Simulation summary

a-MoO3 with 4.1 OH/nm² (Mo native oxide model), bis(cyclopentadienyl)dimethylhafnium adsorbed, 1.46 nm² supercell, gas pressure 10 Pa | transition-state theory on rev-vdW-DF2//r²SCAN+rVV10 (remark: not checked against measurements; one patch of a glass that a learned potential made) | log10 θ_mol,eq (fractional, non-reactive) at 250 °C -7.7